DFT results

We ran r2SCAN + T-matrix and Boltzmann transport on a strontium substitutional on indium in indium gallium zinc oxide [R3m, no. 160] (ordered approximant, net defect charge -1 e, 1×10²⁶ defects/m³, e-ph scattering omitted) (remark: this method missed its lab check on dopants that give free carriers; the defect's scattering is probably a little low; the real, disordered material conducts heat much less well) and found that its mean inverse phonon lifetime at 0.5 THz from defect-induced force-constant changes alone is 0.0063 ns⁻¹, its mean inverse phonon lifetime at 1 THz from defect-induced force-constant changes alone is 0.099 ns⁻¹, its mean inverse phonon lifetime at 1.5 THz from defect-induced force-constant changes alone is 1.3 ns⁻¹, its mean inverse phonon lifetime at 2 THz from defect-induced force-constant changes alone is 17 ns⁻¹, its mean inverse phonon lifetime at 3 THz from defect-induced force-constant changes alone is 29 ns⁻¹ and its mean inverse phonon lifetime at 4 THz from defect-induced force-constant changes alone is 28 ns⁻¹.